Simulation summary

* fluorinated monoclinic HfO2(-111), with 18.3 F per nm², one impact of a neutral 50 eV Ar atom, incident along the normal, aimed at a point 0.1 Å from the highest atom, which is F, on a line that passes 0.08 Å from F 1.8 Å above the top and 0.69 Å from Hf at the top, slab at 0 K: r2SCAN molecular dynamics (remark: one trajectory, not a mean) Ar projectile depth at deepest penetration (from the topmost host atom, positive downward) -2.34 angstrom, smallest projectile–F internuclear distance during the collision 1.30 angstrom, smallest projectile–Hf internuclear distance during the collision 2.59 angstrom, maximum recoil energy of any O target atom 1.77 eV, maximum recoil energy of any Hf target atom 10.13 eV, maximum recoil energy of any F target atom 28.96 eV
* uncovered TiN(100) substrate, one impact of a neutral 25 eV Ar atom, normal incidence, impact parameter 1.08 Å to a topmost N and 1.12 Å to Ti at 0.2 Å below the top, T = 0 K: r2SCAN molecular dynamics (remark: one trajectory, not a mean) Ar projectile depth at deepest penetration (from the topmost host atom, positive downward) -0.67 angstrom, smallest projectile–N internuclear distance during the collision 1.83 angstrom, smallest projectile–Ti internuclear distance during the collision 1.68 angstrom, maximum recoil energy of any Ti target atom 6.97 eV, maximum recoil energy of any N target atom 3.11 eV
* Si0.5Ge0.5(100)-(2×1):Cl surface with one Cl bonded to each dimer atom, one impact of a neutral 15 eV Ar atom, along the surface normal, aimed 0.1 Å off the outermost atom (Cl), line of flight 0.10 Å from Cl located 2.0 Å above the top and 0.75 Å from Ge at the top, substrate at 0 K: r2SCAN molecular dynamics (remark: one trajectory, not a mean) Ar projectile depth at deepest penetration (from the topmost host atom, positive downward) -3.38 angstrom, smallest projectile–Cl internuclear distance during the collision 1.75 angstrom, maximum recoil energy of any Si target atom 1.01 eV, maximum recoil energy of any Ge target atom 8.45 eV, maximum recoil energy of any Cl target atom 5.34 eV
* α-quartz SiO2(0001) slab carrying 9.7 geminal silanols per nm², onto which 5.6 HF per nm² were placed, one impact of a neutral 25 eV Ar atom, normal incidence, aimed 0.1 Å from the highest Si atom, on a line passing 0.63 Å from O 3.1 Å above the top and 0.63 Å from H 2.6 Å above the top, slab at 0 K: r2SCAN molecular dynamics (remark: one trajectory, not a mean) Ar projectile depth at deepest penetration (from the topmost host atom, positive downward) -1.21 angstrom, smallest projectile–F internuclear distance during the collision 2.49 angstrom, smallest projectile–H internuclear distance during the collision 1.70 angstrom, smallest projectile–O internuclear distance during the collision 1.69 angstrom